| crystal | space group | case | functional | remark | result |
|---|---|---|---|---|---|
| CrP | - | thin film exposing the (100) face, about 9 Å thick, with Mo for the outermost Cr | LDA | - | DOS within ~0.2 eV of EF 0.918 states/eV per atom |
| (11-20) C40 Si2Ta surface | - | 10.3 Å film | GGA-PBEsol | - | DOS within ~0.2 eV of EF 0.484 states/eV per atom |
| (110) CrNNb surface | P4/nmm | 4.2 Å film | r²SCAN | - | DOS within ~0.2 eV of EF 0.545 states/eV per atom |
| (11-20) Co3PdPt surface | R3m | 5.3 Å film | optPBE-vdW | - | DOS within ~0.2 eV of EF 1.151 states/eV per atom; spin polarization near the Fermi level -78.44 %; maximum site-projected spin moment 1.989 μ_B |
| (11-20) Mn3N surface | P-6m2 | 6.4 Å film | GGA-PBEsol | doubtful | DOS within ~0.2 eV of EF 0.863 states/eV per atom; spin polarization near the Fermi level 17.65 %; maximum site-projected spin moment 2.615 μ_B |
| (100) Al4Cu3Ir4Mo surface | C2 | 4.1 Å film | vdW-DF3-opt1 | - | DOS within ~0.2 eV of EF 0.798 states/eV per atom |
| Zr6CO2 | P-31m | - | r2SCAN+rVV10 | - | DOS within ~0.2 eV of EF 0.780 states/eV per atom |
| Pt2AuSn4 | - | (0001) film, about 9 Å thick (on the ordered crystal's own axes), with Ge for the outermost Sn | WC | doubtful | DOS within ~0.2 eV of EF 0.585 states/eV per atom |
| Hf3NiGe2 | Pnma | (100) surface, 5.3 Å film | vdW-DF3-opt2 | - | DOS within ~0.2 eV of EF 0.965 states/eV per atom |
| NiSe | R-3m | nanosheet, 4 layers | r²SCAN | - | DOS within ~0.2 eV of EF 0.735 states/eV per atom |
| TaMoN | P4/nmm | (101) surface, 8.6 Å film | optB88-vdW | - | DOS within ~0.2 eV of EF 0.552 states/eV per atom |
| (110) Ag4CoSc5 surface | P4/mmm | 4.6 Å film | r²SCAN | - | DOS within ~0.2 eV of EF 0.870 states/eV per atom; maximum site-projected spin moment 1.272 μ_B |